With LAK with a full core hole on r2SCAN geometries, we obtain for an O atom (neighbours In at 2.04 Å (which has 5 O), In at 2.10 Å (6 O), In at 2.20 Å (5 O), Zn at 2.40 Å (5 O)) in amorphous indium zinc oxide with an atomic In:Zn ratio of 1:2 (no defects, quench #4, broadening = 1 eV, energy calibrated to expt. ZnO peak) (remark: such values missed their lab check; a learned potential made the glass) a photon energy at which the O K-edge absorption cross section first reaches 0.25 Mb of 531.05 eV, a spectral centroid Ec of the oxygen K-edge absorption in the range 528 to 548 eV of 538.52 eV, an O K-edge NEXAFS peak position (1st of 5) of 533.4 eV, an O K-edge XAS peak position (peak 2 of 5) of 536.7 eV, an O K-edge photoabsorption peak location (no. 3 of 5) of 540.0 eV and an O K-edge XANES peak energy (peak 4 of 5) of 541.4 eV. Calculations on an O atom (neighbours Ga at 1.87 Å (which has 4 O), Ga at 1.88 Å (5 O), Zn at 1.96 Å (3 O)) in amorphous Ga-Zn oxide (Ga:Zn = 2:1) (defect-free, quenched sample 4, 1 eV broadening, energy scale calibrated to ZnO's measured peak) with r2SCAN with half a core hole (remark: such values missed their lab check; a learned potential made the glass) yield a photon energy at which the O K-edge absorption cross section first reaches 0.25 Mb of 532.83 eV, a spectral centroid Ec of the oxygen K-edge absorption in the range 528 to 548 eV of 539.04 eV, an O K-edge NEXAFS peak position (1st of 3) of 535.2 eV, an O K-edge XAS peak position (peak 2 of 3) of 538.1 eV and an O K-edge photoabsorption peak location (no. 3 of 3) of 544.0 eV. Calculations on the O atom (of those within 4 Å) whose 1s level changes most at an O vacancy (charge 0) in amorphous In-Ga-Zn oxide (In:Ga:Zn = 3:2:1) with r2SCAN with half a core hole (remark: such values missed their lab check; a learned potential made the glass; some sites may ionize in a larger cell; some sites aren't minima in HSE06; some sites include a lasting rearrangement of the glass) yield a photon energy at which the O K-edge absorption cross-section rises to 0.25 Mb (mean of the 7 sites where the absorber is bonded to 1 In, 1 Ga and 1 Zn, 1 eV broadening, calibrated on the experimental ZnO peak) of 531.60 eV, an O K-edge XAS centroid (528–548 eV, 1 eV broadening, calibrated to the measured ZnO peak, averaged over 32 sites) of 538.65 eV, an O K-edge XANES centroid energy (min. of 32 sites, range 528–548 eV, broadening 1 eV, calibrated to the expt. ZnO peak) of 537.75 eV, a highest O K-edge XAS centroid among 32 sites (528–548 eV window, 1 eV broadening, aligned to the experimental peak of ZnO) of 539.56 eV, a 1σ(E_centroid) for O K-edge XAS over 32 sites of 0.45 eV and a center of gravity of the O K-edge absorption between 528 and 548 eV, averaged over the 7 sites with 2 In and 1 Ga nearest neighbors (1 eV broadening, calibrated against the experimental ZnO peak) of 538.57 eV. Calculations on an O atom (neighbours Ga at 1.82 Å (which has 4 O), Ga at 1.89 Å (4 O), Ga at 2.12 Å (5 O); 2.59 Å from the defect) at an O vacancy (charge 0; the missing O was bonded to 3 Ga; nearest metals Ga at 1.4 Å, Ga at 1.7 Å, Ga at 2.1 Å, Ga at 3.1 Å and Ga at 3.6 Å) in amorphous In-Ga oxide (In:Ga = 1:5) (1 eV broadening, energy scale calibrated to ZnO's measured peak) with r2SCAN with a full core hole (remark: such values missed their lab check; a learned potential made the glass) yield a photon energy at which the O K-edge absorption cross section first reaches 0.25 Mb of 531.25 eV, a spectral centroid Ec of the oxygen K-edge absorption in the range 528 to 548 eV of 539.04 eV, an O K-edge NEXAFS peak position (1st of 4) of 531.8 eV, an O K-edge XAS peak position (peak 2 of 4) of 534.6 eV, an O K-edge photoabsorption peak location (no. 3 of 4) of 541.6 eV and an O K-edge XANES peak energy (peak 4 of 4) of 544.0 eV. With r2SCAN with a full core hole, we obtain for an O atom (neighbours Ga at 1.85 Å (which has 4 O), In at 2.15 Å (5 O), In at 2.22 Å (6 O), In at 2.23 Å (5 O); 1.47 Å from the defect) at an O vacancy (charge +2; the missing O was bonded to 3 In and 1 Ga; nearest metals In at 2.0 Å, In at 2.1 Å, Ga at 2.3 Å, In at 2.5 Å and Ga at 3.3 Å) in amorphous indium gallium oxide with an atomic In:Ga ratio of 1:1 (smeared by 1 eV, energy axis anchored to the peak position measured for ZnO) (remark: such values missed their lab check; a learned potential made the glass) a photon energy at which the O K-edge absorption cross section first reaches 0.25 Mb of 532.06 eV, a spectral centroid Ec of the oxygen K-edge absorption in the range 528 to 548 eV of 538.81 eV, an O K-edge NEXAFS peak position (1st of 3) of 533.7 eV, an O K-edge XAS peak position (peak 2 of 3) of 539.3 eV and an O K-edge photoabsorption peak location (no. 3 of 3) of 543.9 eV. With r2SCAN with half a core hole, we obtain for an O atom (neighbours Ga at 1.85 Å (which has 4 O), Ga at 1.88 Å (4 O), Zn at 1.94 Å (4 O)) in amorphous gallium zinc oxide with an atomic Ga:Zn ratio of 1:1 (no defects, quench #1, broadening = 1 eV, energy calibrated to expt. ZnO peak) (remark: such values missed their lab check; a learned potential made the glass) a photon energy at which the O K-edge absorption cross section first reaches 0.25 Mb of 532.52 eV, a spectral centroid Ec of the oxygen K-edge absorption in the range 528 to 548 eV of 539.21 eV and an energy of the absorption maximum in the single-peaked O K-edge spectrum of 537.9 eV. With LAK with a full core hole on r2SCAN geometries, we obtain for an O atom (neighbours Zn at 1.95 Å (which has 4 O), Zn at 2.02 Å (4 O), Zn at 2.02 Å (4 O), Zn at 2.07 Å (4 O)) in amorphous Ga-Zn oxide (Ga:Zn = 1:5) (defect-free, quenched sample 1, 1 eV broadening, energy scale calibrated to ZnO's measured peak) (remark: such values missed their lab check; a learned potential made the glass) a photon energy at which the O K-edge absorption cross section first reaches 0.25 Mb of 532.10 eV, a spectral centroid Ec of the oxygen K-edge absorption in the range 528 to 548 eV of 538.44 eV, an O K-edge NEXAFS peak position (1st of 3) of 534.5 eV, an O K-edge XAS peak position (peak 2 of 3) of 537.3 eV and an O K-edge photoabsorption peak location (no. 3 of 3) of 543.9 eV. Calculations on an O atom (neighbours Ga at 1.87 Å (which has 4 O), Ga at 1.89 Å (4 O), Ga at 2.03 Å (5 O), Zn at 2.49 Å (5 O)) in amorphous gallium zinc oxide with an atomic Ga:Zn ratio of 5:1 (no defects, quench #8, broadening = 1 eV, energy calibrated to expt. ZnO peak) with r2SCAN with a full core hole (remark: such values missed their lab check; a learned potential made the glass) yield a photon energy at which the O K-edge absorption cross section first reaches 0.25 Mb of 532.74 eV, a spectral centroid Ec of the oxygen K-edge absorption in the range 528 to 548 eV of 538.88 eV, an O K-edge NEXAFS peak position (1st of 2) of 534.5 eV and an O K-edge XAS peak position (peak 2 of 2) of 538.7 eV. With LAK with a full core hole on r2SCAN geometries, we obtain for an O atom (neighbours Ga at 1.93 Å (which has 4 O), In at 2.11 Å (5 O), In at 2.21 Å (6 O), In at 2.24 Å (6 O)) in amorphous indium gallium oxide with an atomic In:Ga ratio of 3:1 (no defects, quench #5, broadening = 1 eV, energy calibrated to expt. ZnO peak) (remark: such values missed their lab check; a learned potential made the glass) a photon energy at which the O K-edge absorption cross section first reaches 0.25 Mb of 532.34 eV, a spectral centroid Ec of the oxygen K-edge absorption in the range 528 to 548 eV of 538.26 eV, an O K-edge NEXAFS peak position (1st of 2) of 533.9 eV and an O K-edge XAS peak position (peak 2 of 2) of 538.9 eV. Calculations on an O atom (neighbours Zn at 1.93 Å (which has 4 O), Zn at 1.96 Å (4 O), Zn at 2.00 Å (4 O), In at 2.15 Å (5 O)) in amorphous In-Zn oxide (In:Zn = 1:5) (defect-free, quenched sample 3, 1 eV broadening, energy scale calibrated to ZnO's measured peak) with r2SCAN with half a core hole (remark: such values missed their lab check; a learned potential made the glass) yield a photon energy at which the O K-edge absorption cross section first reaches 0.25 Mb of 531.83 eV, a spectral centroid Ec of the oxygen K-edge absorption in the range 528 to 548 eV of 538.91 eV, an O K-edge NEXAFS peak position (1st of 5) of 533.9 eV, an O K-edge XAS peak position (peak 2 of 5) of 535.5 eV, an O K-edge photoabsorption peak location (no. 3 of 5) of 537.5 eV and an O K-edge XANES peak energy (peak 4 of 5) of 541.4 eV. Calculations on an O atom (neighbours Ga at 1.86 Å (which has 4 O), Ga at 1.95 Å (5 O), Ga at 1.97 Å (4 O)) in a-InGaZnO (In:Ga:Zn = 2:1:1) (no defects, quench #7, broadening = 1 eV, energy calibrated to expt. ZnO peak) with r2SCAN with half a core hole (remark: such values missed their lab check; a learned potential made the glass) yield a photon energy at which the O K-edge absorption cross section first reaches 0.25 Mb of 532.72 eV, a spectral centroid Ec of the oxygen K-edge absorption in the range 528 to 548 eV of 539.08 eV and an energy of the absorption maximum in the single-peaked O K-edge spectrum of 536.1 eV. Calculations on an O atom (neighbours In at 2.07 Å (which has 6 O), In at 2.16 Å (6 O), In at 2.19 Å (6 O), In at 2.28 Å (7 O)) in amorphous In2O3 (defect-free, quenched sample 6, 1 eV broadening, energy scale calibrated to ZnO's measured peak) with r2SCAN with a full core hole (remark: such values missed their lab check; a learned potential made the glass) yield a photon energy at which the O K-edge absorption cross section first reaches 0.25 Mb of 532.04 eV, a spectral centroid Ec of the oxygen K-edge absorption in the range 528 to 548 eV of 538.28 eV, an O K-edge NEXAFS peak position (1st of 2) of 533.8 eV and an O K-edge XAS peak position (peak 2 of 2) of 539.1 eV. Calculations on an O atom (neighbours In at 2.06 Å (which has 4 O), In at 2.06 Å (5 O), In at 2.12 Å (6 O)) in amorphous indium gallium oxide with an atomic In:Ga ratio of 2:1 (no defects, quench #7, broadening = 1 eV, energy calibrated to expt. ZnO peak) with r2SCAN with half a core hole (remark: such values missed their lab check; a learned potential made the glass) yield a photon energy at which the O K-edge absorption cross section first reaches 0.25 Mb of 531.15 eV, a spectral centroid Ec of the oxygen K-edge absorption in the range 528 to 548 eV of 538.56 eV, an O K-edge NEXAFS peak position (1st of 4) of 532.8 eV, an O K-edge XAS peak position (peak 2 of 4) of 535.3 eV, an O K-edge photoabsorption peak location (no. 3 of 4) of 537.8 eV and an O K-edge XANES peak energy (peak 4 of 4) of 545.6 eV. With r2SCAN with half a core hole, we obtain for an O atom (neighbours Ga at 1.86 Å (which has 4 O), Ga at 1.91 Å (3 O), Zn at 1.99 Å (4 O); 2.02 Å from the defect) at an O vacancy (charge 0; the missing O was bonded to 1 Ga and 3 Zn; nearest metals Ga at 1.4 Å, Zn at 2.0 Å, Zn at 2.4 Å, Zn at 2.5 Å and Ga at 3.4 Å) in amorphous Ga-Zn oxide (Ga:Zn = 1:2) (1 eV broadening, energy scale calibrated to ZnO's measured peak) (remark: such values missed their lab check; a learned potential made the glass; includes a lasting rearrangement of the glass) a photon energy at which the O K-edge absorption cross section first reaches 0.25 Mb of 532.46 eV, a spectral centroid Ec of the oxygen K-edge absorption in the range 528 to 548 eV of 538.75 eV, an O K-edge NEXAFS peak position (1st of 4) of 534.7 eV, an O K-edge XAS peak position (peak 2 of 4) of 536.8 eV, an O K-edge photoabsorption peak location (no. 3 of 4) of 538.7 eV and an O K-edge XANES peak energy (peak 4 of 4) of 545.2 eV. Calculations on an O atom (neighbours Zn at 2.02 Å (which has 5 O), In at 2.12 Å (6 O), In at 2.12 Å (5 O), In at 2.33 Å (6 O)) in a-InGaZnO (In:Ga:Zn = 10:1:1) (no defects, quench #5, broadening = 1 eV, energy calibrated to expt. ZnO peak) with r2SCAN with a full core hole (remark: such values missed their lab check; a learned potential made the glass) yield a photon energy at which the O K-edge absorption cross section first reaches 0.25 Mb of 531.60 eV, a spectral centroid Ec of the oxygen K-edge absorption in the range 528 to 548 eV of 538.32 eV, an O K-edge NEXAFS peak position (1st of 3) of 533.1 eV, an O K-edge XAS peak position (peak 2 of 3) of 537.9 eV and an O K-edge photoabsorption peak location (no. 3 of 3) of 544.4 eV. Calculations on an O atom (neighbours Zn at 1.92 Å (which has 4 O), Ga at 2.06 Å (5 O), In at 2.11 Å (6 O), In at 2.12 Å (6 O)) in a-InGaZnO (In:Ga:Zn = 3:1:2) (no defects, quench #7, broadening = 1 eV, energy calibrated to expt. ZnO peak) with r2SCAN with a full core hole (remark: such values missed their lab check; a learned potential made the glass) yield a photon energy at which the O K-edge absorption cross section first reaches 0.25 Mb of 532.15 eV, a spectral centroid Ec of the oxygen K-edge absorption in the range 528 to 548 eV of 538.94 eV, an O K-edge NEXAFS peak position (1st of 3) of 533.7 eV, an O K-edge XAS peak position (peak 2 of 3) of 538.8 eV and an O K-edge photoabsorption peak location (no. 3 of 3) of 546.1 eV. Calculations on an O atom (neighbours Ga at 1.81 Å (which has 4 O), In at 2.09 Å (6 O), In at 2.14 Å (6 O)) in a-InGaZnO4 (cooling rate 270 K/ps) (no defects, quench #6, broadening = 1 eV, energy calibrated to expt. ZnO peak) with LAK with a full core hole on r2SCAN geometries (remark: such values missed their lab check; a learned potential made the glass) yield a photon energy at which the O K-edge absorption cross section first reaches 0.25 Mb of 532.24 eV, a spectral centroid Ec of the oxygen K-edge absorption in the range 528 to 548 eV of 538.43 eV, an O K-edge NEXAFS peak position (1st of 3) of 534.5 eV, an O K-edge XAS peak position (peak 2 of 3) of 536.9 eV and an O K-edge photoabsorption peak location (no. 3 of 3) of 539.4 eV. Calculations on an O atom (neighbours Ga at 1.83 Å (which has 4 O), Ga at 1.88 Å (4 O), Zn at 2.02 Å (4 O)) in a-InGaZnO (In:Ga:Zn = 1:3:2) (no defects, quench #5, broadening = 1 eV, energy calibrated to expt. ZnO peak) with LAK with a full core hole on r2SCAN geometries (remark: such values missed their lab check; a learned potential made the glass) yield a photon energy at which the O K-edge absorption cross section first reaches 0.25 Mb of 532.53 eV, a spectral centroid Ec of the oxygen K-edge absorption in the range 528 to 548 eV of 538.74 eV, an O K-edge NEXAFS peak position (1st of 4) of 534.5 eV, an O K-edge XAS peak position (peak 2 of 4) of 536.9 eV, an O K-edge photoabsorption peak location (no. 3 of 4) of 543.7 eV and an O K-edge XANES peak energy (peak 4 of 4) of 546.6 eV. Calculations on an O atom (neighbours Ga at 1.90 Å (which has 4 O), Ga at 1.94 Å (4 O), Zn at 2.11 Å (4 O), In at 2.39 Å (5 O)) in a-InGaZnO (In:Ga:Zn = 1:2:1) (no defects, quench #6, broadening = 1 eV, energy calibrated to expt. ZnO peak) with r2SCAN with half a core hole (remark: such values missed their lab check; a learned potential made the glass) yield a photon energy at which the O K-edge absorption cross section first reaches 0.25 Mb of 532.42 eV, a spectral centroid Ec of the oxygen K-edge absorption in the range 528 to 548 eV of 538.86 eV, an O K-edge NEXAFS peak position (1st of 2) of 534.6 eV and an O K-edge XAS peak position (peak 2 of 2) of 538.8 eV. With LAK with a full core hole on r2SCAN geometries, we obtain for an O atom (neighbours Ga at 1.83 Å (which has 4 O), Zn at 1.98 Å (4 O), In at 2.11 Å (5 O)) in a-InGaZnO (In:Ga:Zn = 1:1:2) (no defects, quench #8, broadening = 1 eV, energy calibrated to expt. ZnO peak) (remark: such values missed their lab check; a learned potential made the glass) a photon energy at which the O K-edge absorption cross section first reaches 0.25 Mb of 531.72 eV, a spectral centroid Ec of the oxygen K-edge absorption in the range 528 to 548 eV of 538.63 eV, an O K-edge NEXAFS peak position (1st of 3) of 533.9 eV, an O K-edge XAS peak position (peak 2 of 3) of 536.9 eV and an O K-edge photoabsorption peak location (no. 3 of 3) of 546.3 eV. Calculations on an O atom (neighbours Ga at 1.82 Å (which has 4 O), In at 2.11 Å (6 O), In at 2.19 Å (5 O)) in a-InGaZnO (In:Ga:Zn = 3:1:1) (no defects, quench #7, broadening = 1 eV, energy calibrated to expt. ZnO peak) with LAK with a full core hole on r2SCAN geometries (remark: such values missed their lab check; a learned potential made the glass) yield a photon energy at which the O K-edge absorption cross section first reaches 0.25 Mb of 532.21 eV, a spectral centroid Ec of the oxygen K-edge absorption in the range 528 to 548 eV of 538.37 eV, an O K-edge NEXAFS peak position (1st of 2) of 534.1 eV and an O K-edge XAS peak position (peak 2 of 2) of 544.9 eV. Calculations on an O atom (neighbours In at 2.17 Å (which has 6 O), In at 2.20 Å (3 O), In at 2.23 Å (6 O), In at 2.34 Å (6 O); 3.5 Å from the defect) at an O vacancy (charge 0; the missing O was bonded to 3 In; nearest metals In at 1.7 Å, In at 1.8 Å, In at 2.8 Å, In at 3.3 Å and In at 3.7 Å) in amorphous indium zinc oxide with an atomic In:Zn ratio of 2:1 (smeared by 1 eV, energy axis anchored to the peak position measured for ZnO) with LAK with a full core hole on r2SCAN geometries (remark: such values missed their lab check; a learned potential made the glass) yield a photon energy at which the O K-edge absorption cross section first reaches 0.25 Mb of 530.97 eV, a spectral centroid Ec of the oxygen K-edge absorption in the range 528 to 548 eV of 537.95 eV, an O K-edge NEXAFS peak position (1st of 3) of 533.2 eV, an O K-edge XAS peak position (peak 2 of 3) of 536.5 eV and an O K-edge photoabsorption peak location (no. 3 of 3) of 538.6 eV. With LAK with a full core hole on r2SCAN geometries, we obtain for an O atom (neighbours Ga at 1.93 Å (which has 4 O), Zn at 1.95 Å (4 O), Zn at 2.07 Å (4 O), In at 2.38 Å (6 O)) in amorphous In-Ga-Zn oxide (In:Ga:Zn = 2:1:3) (defect-free, quenched sample 6, rearranged to a lower form, 1 eV broadening, energy scale calibrated to ZnO's measured peak) (remark: such values missed their lab check; a learned potential made the glass) a photon energy at which the O K-edge absorption cross section first reaches 0.25 Mb of 532.36 eV, a spectral centroid Ec of the oxygen K-edge absorption in the range 528 to 548 eV of 538.12 eV, an O K-edge NEXAFS peak position (1st of 4) of 534.4 eV, an O K-edge XAS peak position (peak 2 of 4) of 537.6 eV, an O K-edge photoabsorption peak location (no. 3 of 4) of 543.9 eV and an O K-edge XANES peak energy (peak 4 of 4) of 547.1 eV. Calculations on an O atom (neighbours Ga at 1.81 Å (which has 4 O), Ga at 1.84 Å (4 O), Ga at 2.16 Å (5 O)) in am-Ga2O3 (no defects, quench #7, broadening = 1 eV, energy calibrated to expt. ZnO peak) with r2SCAN with half a core hole (remark: such values missed their lab check; a learned potential made the glass) yield a photon energy at which the O K-edge absorption cross section first reaches 0.25 Mb of 532.29 eV, a spectral centroid Ec of the oxygen K-edge absorption in the range 528 to 548 eV of 539.41 eV, an O K-edge NEXAFS peak position (1st of 4) of 534.1 eV, an O K-edge XAS peak position (peak 2 of 4) of 537.0 eV, an O K-edge photoabsorption peak location (no. 3 of 4) of 540.0 eV and an O K-edge XANES peak energy (peak 4 of 4) of 545.8 eV. With r2SCAN with a full core hole, we obtain for an O atom (neighbours Ga at 1.85 Å (which has 4 O), Zn at 2.11 Å (5 O), In at 2.13 Å (6 O), In at 2.24 Å (6 O)) in a-InGaZnO (In:Ga:Zn = 2:3:1) (no defects, quench #3, broadening = 1 eV, energy calibrated to expt. ZnO peak) (remark: such values missed their lab check; a learned potential made the glass) a photon energy at which the O K-edge absorption cross section first reaches 0.25 Mb of 532.48 eV, a spectral centroid Ec of the oxygen K-edge absorption in the range 528 to 548 eV of 538.67 eV, an O K-edge NEXAFS peak position (1st of 2) of 534.8 eV and an O K-edge XAS peak position (peak 2 of 2) of 539.1 eV. With r2SCAN with a full core hole, we obtain for an O atom (neighbours Ga at 2.04 Å (which has 5 O), In at 2.14 Å (5 O), In at 2.26 Å (6 O), In at 2.26 Å (5 O); 2.24 Å from the defect) at an O vacancy (charge +2; the missing O was bonded to 3 In and 1 Ga; nearest metals In at 2.3 Å, In at 2.3 Å, Ga at 2.5 Å, In at 2.9 Å and Ga at 3.6 Å) in amorphous indium gallium oxide with an atomic In:Ga ratio of 1:2 (smeared by 1 eV, energy axis anchored to the peak position measured for ZnO) (remark: such values missed their lab check; a learned potential made the glass; includes a lasting rearrangement of the glass) a photon energy at which the O K-edge absorption cross section first reaches 0.25 Mb of 532.04 eV, a spectral centroid Ec of the oxygen K-edge absorption in the range 528 to 548 eV of 538.11 eV, an O K-edge NEXAFS peak position (1st of 3) of 533.4 eV, an O K-edge XAS peak position (peak 2 of 3) of 539.1 eV and an O K-edge photoabsorption peak location (no. 3 of 3) of 544.3 eV. With r2SCAN with a full core hole, we obtain for the mean spectrum of 8 random O atoms in amorphous indium zinc oxide with an atomic In:Zn ratio of 5:1 (no defects, quench #4, broadening = 1 eV, energy calibrated to expt. ZnO peak) (remark: such values missed their lab check; a learned potential made the glass) a photon energy at which the O K-edge absorption cross section first reaches 0.25 Mb of 531.40 eV, a spectral centroid Ec of the oxygen K-edge absorption in the range 528 to 548 eV of 538.17 eV, an O K-edge NEXAFS peak position (1st of 2) of 533.3 eV and an O K-edge XAS peak position (peak 2 of 2) of 537.5 eV. With r2SCAN with a full core hole, we obtain for an O atom (of a hydroxyl; neighbours Ga at 1.93 Å (which has 4 O), Ga at 1.98 Å (5 O); H at 1.003 Å; 1.0 Å from the defect) at interstitial H (charge +1; as a hydroxyl; nearest metals Ga at 2.3 Å, Ga at 2.4 Å, Ga at 2.7 Å, Ga at 3.0 Å and Ga at 3.0 Å) in amorphous In-Ga-Zn oxide (In:Ga:Zn = 1:4:1) (1 eV broadening, energy scale calibrated to ZnO's measured peak) (remark: such values missed their lab check; a learned potential made the glass) a photon energy at which the O K-edge absorption cross section first reaches 0.25 Mb of 533.88 eV, a spectral centroid Ec of the oxygen K-edge absorption in the range 528 to 548 eV of 539.56 eV, an O K-edge NEXAFS peak position (1st of 2) of 535.4 eV and an O K-edge XAS peak position (peak 2 of 2) of 540.4 eV. With r2SCAN with half a core hole, we obtain for the O atom (of those within 4 Å) whose 1s level changes most at an O vacancy (charge +2) in amorphous In-Ga-Zn oxide (In:Ga:Zn = 1:3:6) (remark: such values missed their lab check; a learned potential made the glass; some sites aren't minima in HSE06; most sites include a lasting rearrangement of the glass) an onset energy of oxygen K-shell absorption (0.25 Mb crossing, 1 eV spectral broadening, calibrated with the measured ZnO peak, average of the 3 atoms with bonds to 1 Ga and 2 Zn) of 531.89 eV, an onset energy of oxygen K-shell absorption (0.25 Mb crossing, 1 eV spectral broadening, calibrated with the measured ZnO peak, average of the 6 atoms with bonds to 1 Ga and 3 Zn) of 532.25 eV, a photon energy at which the O K-edge absorption cross-section rises to 0.25 Mb (mean of the 4 sites where the absorber is bonded to 1 In, 1 Ga and 1 Zn, 1 eV broadening, calibrated on the experimental ZnO peak) of 531.58 eV, a photon energy at which the O K-edge absorption cross-section rises to 0.25 Mb (mean of the 7 sites where the absorber is bonded to 1 In, 1 Ga and 2 Zn, 1 eV broadening, calibrated on the experimental ZnO peak) of 532.19 eV, an onset energy of oxygen K-shell absorption (0.25 Mb crossing, 1 eV spectral broadening, calibrated with the measured ZnO peak, average of the 3 atoms with bonds to 1 In and 3 Zn) of 531.55 eV and a mean O K-edge absorption onset over the 3 sites bonded to 4 Zn (cross-section threshold 0.25 Mb, 1 eV broadening, calibrated to the measured ZnO peak) of 531.95 eV. Calculations on an O atom (neighbours Ga at 1.86 Å (which has 5 O), Ga at 1.89 Å (5 O), In at 2.23 Å (6 O), In at 2.29 Å (6 O)) in a-InGaZnO (In:Ga:Zn = 4:1:1) (no defects, quench #1, broadening = 1 eV, energy calibrated to expt. ZnO peak) with LAK with a full core hole on r2SCAN geometries (remark: such values missed their lab check; a learned potential made the glass) yield a photon energy at which the O K-edge absorption cross section first reaches 0.25 Mb of 533.01 eV, a spectral centroid Ec of the oxygen K-edge absorption in the range 528 to 548 eV of 538.82 eV, an O K-edge NEXAFS peak position (1st of 2) of 535.0 eV and an O K-edge XAS peak position (peak 2 of 2) of 538.9 eV. Calculations on an O atom (neighbours Zn at 1.99 Å (which has 5 O), In at 2.18 Å (5 O), In at 2.24 Å (5 O), In at 2.26 Å (6 O)) in a-InGaZnO (In:Ga:Zn = 2:1:2) (no defects, quench #6, broadening = 1 eV, energy calibrated to expt. ZnO peak) with r2SCAN with a full core hole (remark: such values missed their lab check; a learned potential made the glass) yield a photon energy at which the O K-edge absorption cross section first reaches 0.25 Mb of 531.39 eV, a spectral centroid Ec of the oxygen K-edge absorption in the range 528 to 548 eV of 538.37 eV, an O K-edge NEXAFS peak position (1st of 4) of 533.4 eV, an O K-edge XAS peak position (peak 2 of 4) of 539.7 eV, an O K-edge photoabsorption peak location (no. 3 of 4) of 543.6 eV and an O K-edge XANES peak energy (peak 4 of 4) of 546.8 eV. With r2SCAN with half a core hole, we obtain for an O atom (neighbours Zn at 1.97 Å (which has 4 O), Zn at 2.02 Å (4 O), Zn at 2.04 Å (4 O), In at 2.22 Å (6 O)) in amorphous indium zinc oxide with an atomic In:Zn ratio of 1:3 (no defects, quench #5, broadening = 1 eV, energy calibrated to expt. ZnO peak) (remark: such values missed their lab check; a learned potential made the glass) a photon energy at which the O K-edge absorption cross section first reaches 0.25 Mb of 531.85 eV, a spectral centroid Ec of the oxygen K-edge absorption in the range 528 to 548 eV of 538.35 eV, an O K-edge NEXAFS peak position (1st of 2) of 536.4 eV and an O K-edge XAS peak position (peak 2 of 2) of 544.9 eV.